Task: estimate the r²SCAN result for WNbMo$_2$ (#225).
Answer: resistivity times mean free path, ρλ (mean over directions) 7.418 10⁻¹⁶ Ω m², Poisson's ratio (Hill average) 0.308, longitudinal speed of sound in a polycrystal 5.861 km/s, transverse speed of sound in a polycrystal 3.087 km/s and elastic Debye temperature 406.4 K

Task: estimate the optB88-vdW result for LiScAl$_6$ (#225).
Answer: formation energy -0.31 eV/atom

Q: What does GGA-PBEsol give for ZrSi2 (Fddd)?
A: The density is 5.036 g/cm³, the mean distance to the nearest neighbour is 2.643 Å, the lattice constant a is 5.066 Å, the lattice constant b is 8.604 Å, the lattice constant c is 8.920 Å and the mean distance from the Zr site to its 10 nearest neighbours is 2.814 Å.
Experiment gives ZrSi2 (orthorhombic, Cmcm) a density of 4860 kg/m³, or 4.86 g/cm³.

Q: What does PET-OMAD-S (machine-learned potential) give for LiCu$_2$Al (#225) (lattice fixed to that of LiAg$_2$Al)?
A: The longitudinal speed of sound in a polycrystal is 3.797 km/s, the transverse speed of sound in a polycrystal is 2.250 km/s and the elastic Debye temperature is 299.7 K.

Task: estimate the MACE-MPA-0 (machine-learned potential) result for RuRh$_3$ (#221).
Answer: formation energy 0.04 eV/atom

Q: What does rigid-ion Morse (force field) give for MgZn$_2$O$_3$ (#156) ([0001] axis strained uniaxially by +1.5%)?
A: The volume is 11.9 Å³/atom.

Q: What does LDA give for AlN?
A: The elastic constant C33 is 370.6 GPa, the elastic constant C44 is 115.6 GPa, the Poisson's ratio (Hill average) is 0.255, the longitudinal speed of sound in a polycrystal is 10.65 km/s, the transverse speed of sound in a polycrystal is 6.114 km/s and the elastic Debye temperature is 930.1 K.
When it is measured, the C33 is 389 GPa, the C44 is 125 GPa (wurtzite, 298 K), the Poisson's ratio is 0.25 (hexagonal, ceramic), the longitudinal speed of sound is 10400 m/s (single crystal, thickness extensional mode), the transverse speed of sound is 6333 m/s (wurtzite) and the Debye temperature is 950 K (wurtzite, 0 K, calorimetric).

Q: What does LAK give for half-Heusler NaZnAs?
A: The volume is 21.0 Å³/atom.